First-principles data

r2SCAN+rVV10//rev-vdW-DF2 run on reaction Ru(cymene)(tmm)(g) + 7 N2H4(g) → Ru(s) + 14 HCN(g) + 17 H2(g), cymene: p-cymene, tmm: trimethylenemethane (remark: this method missed its lab check, putting depositions too far uphill) finished: electronic energy of reaction = 19.78 eV, reaction free energy ΔG(T = 200 °C, pi = 1 bar for each gas) = -0.25 eV, reaction free energy ΔG(T = 300 °C, pi = 1 bar for each gas) = -3.46 eV, reaction free energy ΔG(T = 400 °C, pi = 1 bar for each gas) = -6.72 eV
rev-vdW-DF2 run on reaction Mo(N(CH3)2)4(g) + 2 BH3(g) → Mo(s) + 2 BH2N(CH3)2(g) + 2 CH2NH(g) + 2 CH4(g) (remark: this method missed its lab check, putting depositions too far uphill) finished: electronic energy of reaction = -3.97 eV, reaction free energy ΔG(T = 200 °C, pi = 1 bar for each gas) = -6.04 eV, reaction free energy ΔG(T = 300 °C, pi = 1 bar for each gas) = -6.48 eV, reaction free energy ΔG(T = 400 °C, pi = 1 bar for each gas) = -6.90 eV
RPBE//rev-vdW-DF2 run on reaction Mo((CH3)3CN)2(N(CH3)2)2(g) + Si2H6(g) → MoSi2(s) + 2 CH3C(CH2)CH3(g) + 2 CH3NCH2(g) + 5 H2(g) + N2(g) (remark: this method missed its lab check, putting depositions too far uphill) finished: electronic energy of reaction = 1.10 eV, reaction free energy ΔG(T = 200 °C, pi = 1 bar for each gas) = -4.85 eV, reaction free energy ΔG(T = 300 °C, pi = 1 bar for each gas) = -5.91 eV, reaction free energy ΔG(T = 400 °C, pi = 1 bar for each gas) = -6.97 eV
rev-vdW-DF2 run on reaction Ir(acac)(CO)2(g) + 1/2 chd(g) → Ir(s) + Hacac(g) + 1/2 C6H6(g) + 2 CO(g), Hacac: acetylacetone (enol), acac: acetylacetonate, chd: 1,3-cyclohexadiene (remark: this method missed its lab check, putting depositions too far uphill) finished: electronic energy of reaction = 0.97 eV, reaction free energy ΔG(T = 200 °C, pi = 1 bar for each gas) = -0.58 eV, reaction free energy ΔG(T = 300 °C, pi = 1 bar for each gas) = -0.87 eV, reaction free energy ΔG(T = 400 °C, pi = 1 bar for each gas) = -1.16 eV
rev-vdW-DF2 run on reaction Rh(C2H4)2(acac)(g) + 3 H2O(g) → Rh(s) + 2 C2H4(g) + 5 CO(g) + 13/2 H2(g), acac: acetylacetonate (remark: this method missed its lab check, putting depositions too far uphill) finished: electronic energy of reaction = 8.38 eV, reaction free energy ΔG(T = 200 °C, pi = 1 bar for each gas) = 0.46 eV, reaction free energy ΔG(T = 300 °C, pi = 1 bar for each gas) = -0.85 eV, reaction free energy ΔG(T = 400 °C, pi = 1 bar for each gas) = -2.17 eV
rev-vdW-DF2 run on the reaction Ni(CO)4(g) + 2/3 Si3H8(g) → NiSi2(s) + 4 CO(g) + 8/3 H2(g) (remark: this method missed its lab check, putting depositions too far uphill) finished: electronic energy of reaction = 1.30 eV, reaction free energy ΔG(T = 200 °C, pi = 1 bar for each gas) = -1.82 eV, reaction free energy ΔG(T = 300 °C, pi = 1 bar for each gas) = -2.41 eV, reaction free energy ΔG(T = 400 °C, pi = 1 bar for each gas) = -2.99 eV